Calculated properties

With r²SCAN, we obtain for tetragonal Hf1 Mn2 Ti1 (#123) a real part of the dielectric constant at a wavelength of 633 nm of 0.47 and an imaginary part of the relative permittivity at 633 nm of 11.
With r²SCAN, we obtain for orthorhombic Ag1 N4 Zr6 (#63) a real part of the dielectric constant at a wavelength of 633 nm of -4.0 and an imaginary part of the relative permittivity at 633 nm of 18.
With r2SCAN+rVV10, we obtain for monoclinic Bi1 Se2 Sn1 Y4 (#10) a real part of the dielectric constant at a wavelength of 633 nm of 7.0 and an imaginary part of the relative permittivity at 633 nm of 9.5.
Calculations on hexagonal Cu2 In3 La3 (#189) with r²SCAN yield a real part of the dielectric constant at a wavelength of 633 nm of -6.9 and an imaginary part of the relative permittivity at 633 nm of 19.
Calculations on orthorhombic Au1 Ga3 Sr1 (#63) with r²SCAN yield a real part of the dielectric constant at a wavelength of 633 nm of -8.8 and an imaginary part of the relative permittivity at 633 nm of 16.
Calculations on monoclinic Au6 Ga2 Sn1 (#12) with r²SCAN yield a real part of the dielectric constant at a wavelength of 633 nm of -17 and an imaginary part of the relative permittivity at 633 nm of 17.
With r²SCAN, we obtain for tetragonal Cu3 Hf2 Rh1 (#99) a real part of the dielectric constant at a wavelength of 633 nm of 12 and an imaginary part of the relative permittivity at 633 nm of 17.
Calculations on orthorhombic Ba1 Li2 Si1 (#59) with r²SCAN yield a real part of the dielectric constant at a wavelength of 633 nm of 9.4 and an imaginary part of the relative permittivity at 633 nm of 14.